1. Σ5 (310)[001] symmetric tilt GB in CsCl-type NiAl with P on Al sites, 1.29 solute atoms/nm²: DFT-PBEsol (remark: not checked against measurements) segregation energy from the same sort of site in bulk NiAl (negative if bound) (most stable site) -0.72 eV